Computed values

## monoclinic hafnium oxide [P2₁/c], interstitial copper complexed with a lanthanum dopant on a hafnium site, charge +1, spin 1/2, about C1 symmetry, nucleus: Hf with 7 O at 2.05 to 2.23 Å and 1 Cu at 2.56 Å, 2.56 Å from the atom with the most spin
PBEsol on HSE06 geometries results
remark: hardly checked against measurements for such a metal; the isotropic part lacks core polarization
¹⁷⁷Hf isotropic hyperfine parameter a_iso: -5.59 MHz
dipolar ¹⁷⁷Hf hyperfine coupling constant T (A∥ = a_iso + 2T): -0.22 MHz